First-principles data

Q: What does HSE06 give for CdMgZnS3 (Pm) (remark: doubtful: it includes the strain energy of another functional's geometry)?
A: The energy of mixing from CdZn2S3 and CdMg2S3 in the R3m structure is 3.284 meV/atom.